Compound & Symmetry & Theory & Result \\
\hline
TaNb4C5 & I4/m & r²SCAN & magnetic moment per atom 0.00 μ_B/atom \\
monoclinic CuMg2InSe4 & Cm, monoclinic & r2SCAN+rVV10 & bulk modulus B0 55 GPa \\
cubic Sc3GaC & Pm-3m, cubic & r2SCAN+rVV10 & density ρ 4.06 g/cc; ΔE vs. competing phases -150 meV/atom; E_coh 5.48 eV/atom; density of states at the Fermi level 0.07 per eV per atom \\
antiperovskite La3InN & Pm-3m & r2SCAN with the coupling to phonons & Sommerfeld constant from r2SCAN with any spin-orbit coupling correction included 6.85 mJ/(mol K²) \\
rhombohedral SbSiTe3 & R-3, rhombohedral & strained cells' stresses (r2SCAN+rVV10) & longitudinal modulus used as AMSET input 43 GPa \\
alpha-titanium aluminum carbide 312 & - & r2SCAN, intrinsic part, bands filled at 300 K & r2SCAN spin Hall conductivity with spin polarization parallel to the spin current 98 ħ/e S/cm; spin Hall conductivity σSH from the r2SCAN meta-GGA -135 ħ/e S/cm \\
tetragonal VZn2 & I4/mmm, tetragonal & r2SCAN+rVV10 & ΔEf -0.12 eV/atom \\
MgGaF5 & C2221 & r²SCAN & shear modulus 48 GPa; Young's modulus (Y) 123 GPa \\
CaSc2O4 & Pnma & HSE06 & κL along the highest-κL direction (HSE06, 300 K) 11.07 W/(m·K) \\
tetragonal TiGe2O6 & P4_2/mnm, tetragonal & r2SCAN+U+rVV10 & ΔEf -2.37 eV/atom \\
cubic lanthanum oxide & - & r2SCAN+rVV10 & shear modulus 42 GPa; Young's modulus (Y) 113 GPa \\
AgCd2GaSe4 & Cm & r2SCAN+rVV10 & magnetic moment per atom 0.00 μ_B/atom \\